Calculated properties

Q: What does r²SCAN give for sulfur interstitial at the 90° Shockley partial in Si (space group Fd-3m) (Burgers vector 1/6⟨112⟩, line along ⟨110⟩, glide plane (111), core structure: glide set, with the single-period reconstruction, one defect per 15.4 Å of line)?
A: The S nearest-neighbour distance at the dislocation core (q = 0) is 2.11 Å, the Löwdin atomic charge of S at the dislocation core (defect charge state 0) is -0.22 e, the distance from the dislocation core center to the most stable site, q = 0 is 1.2 Å and the excess Voronoi volume, in the undecorated dislocation core, of the lowest-energy site for defect charge 0 is 1.2 %.